Cu₃Ni [I4/mmm, No. 139], on the lattice of Cu3Al by DFT (LDA) => calculated bandgap 0.00 eV [experiment: unstrained Cu0.75Ni0.25 (alloy, Fm-3m): band gap = 0 eV (metallic, no gap)]
HfTiZn4Al2 [P-6m2] by DFT-PBEsol => average volume per atom 15.8 Å^3/atom
NbIrP [P-62m, No. 189] by hybrid DFT (HSE06) => average volume per atom 14.3 Å^3/atom
ordered InP₀.₆Sb₀.₄ [Imm2, No. 44] by DFT (r2SCAN) => unit cell dimension a 4.354 angstrom, lattice parameter b 21.88 angstrom, length of lattice vector c 6.131 angstrom, density 5.178 g/cc, average nearest-neighbour interatomic distance 2.608 angstrom
TiPtAl2 [P4/mmm] by PET-OMat-S (machine-learned potential) => lowest optical-branch frequency at the BZ center (negative for an imaginary mode) 117.6 1/cm
ordered SrNi₂Si₀.₅Ge₁.₅ [Amm2, No. 38] by HSE03 => average volume per atom 17.6 Å^3/atom
ordered Sn₀.₂₅Ge₀.₇₅S [Pm, No. 6], +2.4% biaxial strain in the (001) plane by rVV10 => strain energy Es 6.432 meV atom⁻¹, avg. in-plane stress (+ = tension) 1.736 GPa
Ir₂BiSbP₂ [P2₁, No. 4] by hybrid DFT (HSE06) => hole effective mass (harmonic mean over directions) 0.378 m₀, E_mix (ref. IrSbP and IrBiP, both P21/c) 8.578 meV atom⁻¹
HfAg₅ [P-62m, No. 189] by PET-OMAD-S (machine-learned potential) => compression modulus 123 GPa
KLi₂Sb [Fm-3m, No. 225] by HSE12 => me* 0.43 m₀
Nb₃Mo₂Pd [P4/mmm, No. 123] by BLYP => near-Fermi-level density of states (DOS, window half-width ≈ 0.2 eV) 0.888 states/eV per atom
BaPt₂Sn₂ [I4/mmm, No. 139] by r2SCAN+rVV10 => average volume per atom 24.9 Å^3/atom
VCl₂ [C2/m, No. 12] by rVV10 => largest single-site spin moment (m_max) 2.464 μB
Al₂B₄N₃P₃ [C222, No. 21] by DFT-PBEsol => compression modulus 186 GPa
LaMn₂Ga₂ [I4/mmm, No. 139] by DFT-PBEsol (remark: not the ground state) => elastic stiffness c13 70.84 GPa, elastic stiffness c33 110.3 GPa, elastic stiffness c44 48.76 GPa, largest single-site spin moment (m_max) 2.642 μB, VRH Poisson's ratio 0.332, polycrystalline longitudinal sound velocity 4.255 km/s
Sr₂Sn [Fm-3m, No. 225] by AFQMC => cohesion energy 2.942 eV per atom
Ti₃CoRh₂ [P4/mmm, No. 123] by DFT-PBEsol => average volume per atom 13.9 Å^3/atom
K₄ZnSb₂ [R-3m, No. 166] by SCAN0 => calculated bandgap 2.25 eV
AlPS₃Se [P1, No. 1], -0.8% biaxial strain in the (001) plane by DFT-PBEsol => average volume per atom 22.7 Å^3/atom
TiGe₃C₄ [P3m1, No. 156] by DFT (LDA) => ΔEf 0.31 eV per atom
ScZrN [P-6m2, No. 187] by hybrid DFT (HSE06) => lowest optical-branch frequency at the BZ center (negative for an imaginary mode) 50.75 1/cm
Rb2CdO2 [I4/mmm] by MACE-MPA-0 (machine-learned potential) => average volume per atom 26.3 Å^3/atom
Rb₂MoOBr₅ [I4mm, No. 107] by hybrid DFT (HSE06) (remark: without LO-TO splitting) => maximum zone-center phonon frequency (no LO-TO splitting) 1020 1/cm
Ti₃Rh [Cmcm, No. 63] by optPBE-vdW => ΔEf -0.45 eV per atom
LaMn₂Ge₂N [Cmmm, No. 65] by DFT-PBEsol => near-Fermi-level density of states (DOS, window half-width ≈ 0.4 eV) 0.678 states/eV per atom, arithmetic mean of the Voigt and Reuss shear moduli 85.49 GPa, Young's modulus (Voigt–Reuss–Hill average) 207.9 GPa, largest single-site spin moment (m_max) 2.064 μB, VRH Poisson's ratio 0.216, polycrystalline longitudinal sound velocity 5.539 km/s
Mg3HgSe4 [P-43m] by PET-MAD-S 1.6 (machine-learned potential) (remark: without LO-TO splitting) => maximum zone-center phonon frequency (no LO-TO splitting) 296 1/cm
Hf₂GeS₄Se₂ [Cm, No. 8] by r2SCAN+D3(BJ) => me* 0.67 m₀
BaMg₅P₄ [P-3m1, No. 164], +2.25% uniaxial strain along [1-100] by DFT-PBEsol => average volume per atom 22.0 Å^3/atom
Y₂Ir₂Li [Immm, No. 71] by PET-OMat-S (machine-learned potential) => arithmetic mean of the Voigt and Reuss shear moduli 32.44 GPa, Young's modulus (Voigt–Reuss–Hill average) 86.87 GPa, VRH Poisson's ratio 0.339, polycrystalline longitudinal sound velocity 3.748 km/s, speed of sound (shear waves, polycrystal) 1.849 km/s, Debye temperature ΘD from the average sound velocity 228.0 K
Ti2S4Br3Cl [P1] by BEEF-vdW => me* 3.34 m₀
MgV2S6 [C2/m] by DFT-PBEsol => unit cell dimension a 11.59 angstrom, lattice parameter b 4.163 angstrom, length of lattice vector c 8.412 angstrom, density 2.654 g/cc, average nearest-neighbour interatomic distance 2.186 angstrom, interaxial angle β in the conventional cell 100.9 degrees
Tl₂MgSiS₄ [I-42m, No. 121] by r2SCAN+D3(BJ)-ATM+SOC => average volume per atom 23.6 Å^3/atom